Simulation summary

[PW91] CuPt-ordered InP0.5As0.5, (0001) biaxial strain, ε = +1.5%: ΔE vs. the undeformed cell = 4.394 meV atom⁻¹, average in-plane normal stress (+ tensile, − compressive) = 1.607 GPa
[GFN1-xTB (tight binding)] Ti2CN in R-3m, P = 2.5 GPa: volume per atom = 9 Å^3/atom
[r2SCAN meta-GGA] PbSi7 in R3m: volume per atom = 22 Å^3/atom
[vdW-DF-cx] Nb2WMoO8 in Cmm2 (remark: doubtful: it includes the strain energy of another functional's geometry): formation energy per atom = -2.4 eV per atom
[PET-OMAD-S (machine-learned potential)] TiNbO4 in Cmmm, (100) biaxial strain, ε = -1%: volume per atom = 11 Å^3/atom
[DFT (PBE)] ordered Ga0.5Al0.5P in R3m, (0001) biaxial strain, ε = -4.5%: lattice strain Δd/d0 of the (0001) planes = 1.721 %
[DFT (PBE)] LaLuO3 (lanthanum lutetium oxide) in P3m1, (0001) biaxial strain, ε = -2.4%: volume per atom = 14 Å^3/atom
[PET-OMat-S (machine-learned potential)] TiCr3N4 in Pm-3m (remark: not the ground state): volume per atom = 9 Å^3/atom
[DFT-LDA] Cs2LiSbI6 in Fm-3m: theoretical direct band gap = 1.971 eV
[DFT (PBEsol)] TiSi3C4 in P3m1: reciprocal of the direction-averaged inverse hole effective mass = 0.619 m₀
[bond-order (force field)] Cd2ZnTe3 in Imm2, -0.75% [001] uniaxial strain (remark: without LO-TO splitting): ω_max(Γ) = 234 cm-1
[DFT (PBE)] NaLaZr2O6 in Imm2 (remark: doubtful: it includes the strain energy of another functional's geometry): formation energy per atom = -3.2 eV per atom